amorphous-Al2O3/β-Ga2O3(-201) stack, mean line of the regular Ga atoms inside the β-Ga2O3 in a stack
functional: PBEsol on HSE06 geometries
remark: one small model of the interface; the glass has partly ordered
SD of the initial-state Ga 2p CLS over atomic sites: 0.08 eV